First-principles data

[GGA-PBE] BaMg2Bi2 (space group P-3m1), indium-on-magnesium substitution (InMg), 16.7% In doping, +1.5% biaxial strain in the (0001) plane (remark: doubtful): total spin magnetic moment of the cell = 0.159 μB, max. atomic spin moment ms = 0.017 μB
[GGA-PBEsol] AlPO4 (space group I-4), Ge substituting for P, 1 in 5: total spin magnetic moment of the cell = 1 μB, max. atomic spin moment ms = 0.153 μB
[r²SCAN] sinoite (Si2N2O), aluminum-on-silicon substitution (AlSi), sublattice concentration 1/12 (remark: doubtful): total spin magnetic moment of the cell = 0.926 μB
[GGA-PBEsol] ordered In0.75Al0.25N (space group P3m1), neutral missing indium atom (VIn) (site 3 of 3), supercell size: 32 atoms (remark: doubtful: the moment doesn't fit the electron count, so bands are partly filled on this k-mesh): total spin magnetic moment of the cell = 2.816 μB, max. atomic spin moment ms = 0.463 μB